First-principles data

## SrSnP (P4/nmm), (100) surface, 6.5 Å film
DFT-PBEsol results
E_surf: 0.74 J/m²

## MgSn₅O₆ (#25)
r2SCAN+D3(BJ) results
atomic volume: 17.2 Å3/atom

## InGaS3 (Cm)
PBE+D3 results
remark: doubtful: it includes the strain energy of another functional's geometry
formation energy from the elements: -0.71 eV/atom

## BiTeI (#156), atomically thin sheet, 2-layer slab
PBE+D3(BJ) results
average nearest-neighbor distance ⟨dNN⟩: 3.115 Å
separation of the outermost nuclei along the surface normal: 10.69 Å
mean layer spacing: 6.877 Å

## WNi (#123), (110) surface plane, t_film = 5.6 Å
DFT (LDA) results
density of states within about 0.2 eV of the Fermi energy: 1.212 states/eV per atom

## Hf2S2SeTe (P3m1), neutral Li interstitial, 24-atom cell, from the pure elements
DFT-r2SCAN results
remark: doubtful: it includes the strain energy of another functional's geometry
energy of formation: -1.27 eV

## ordered Ga₀.₅Al₀.₅Sb (#156), (112̄0) surface plane, t_film = 4.3 Å
HSE06@PBE results
electron affinity: 3.56 eV

## ordered Mg₀.₅CdZn₀.₅SO (#38), neutral V_Cd, calculated in a cell of 32 atoms
DFT-PBE results
remark: doubtful: the result may have an error that comes from the set-up or the analysis
average outward displacement of the defect's nearest neighbors: 0.263 Å

## Ge₅Si₂C (#156)
DFT-PBEsol results
remark: doubtful
density of states within about 0.2 eV of the Fermi energy: 0.114 states/eV per atom

## NbMo₂WSe₈ (#25)
PBE+D3(BJ) results
formation energy from the elements: -0.69 eV/atom

## Al₂NP (#160), (112̄0) surface plane, t_film = 7.0 Å
DFT-PBE results
calculated lowest direct bandgap: 1.367 eV

## TiSiGe (#13), neutral Ti_Si, 24-atom host supercell, chemical potentials taken from the elemental phases
PET-OMAD-S (machine-learned potential) results
energy of formation: 0.59 eV